Computed values

GGA-PBEsol run on Cu7Fe (I4/mmm) finished: E_form = 0.09 eV per atom
HSE06+D3 run on C4Cl3CoO4Si (R3) finished: theoretical bandgap energy = 5.43 eV
HSE run on 9R-SZn finished: average electron effective mass = 0.20 mₑ; vs lab value: SZn (phase not stated): electron mass = 0.28 m_e (at Γ)
PBE0 run on zircon-type BiO4V, ε_biax = +1.2% in the (001) plane finished: theoretical minimum direct band gap = 4.589 eV